Simulation summary

1. TiPtGe in F4̄3m, fixed HfPtGe cell: PBEsol lowest optical phonon frequency at Γ (imaginary shown as negative) 164.4 1/cm, mean electronic dielectric constant ε_∞ 21.22, direction-averaged n(0) 4.606, refractive index difference n_e − n_o 0.000
2. Ge3Si3N8 in R3: LDA (remark: doubtful) orientationally averaged effective hole mass (harmonic average) 1.455 m0